Calculated properties

| crystal | system | method | remark | average reaction energy per adsorbate (uncoated surface and gas as reference, negative = favourable) [eV] | reaction energy per unit area relative to the uncoated surface and gas-phase molecules (negative = favorable) [eV/nm²] |
|---|---|---|---|---|---|
| wurtzite ZnO, clean (10-10) surface | ordered monolayer of the carboxylic acid C9H18O2 (R-COOH → RCOO* + H*, R = octyl, H* on a surface anion), 2.98 molecules per square nanometre, with 1 in the computational cell | rev-vdW-DF2 | not checked against measurements | -2.89 | -8.6 |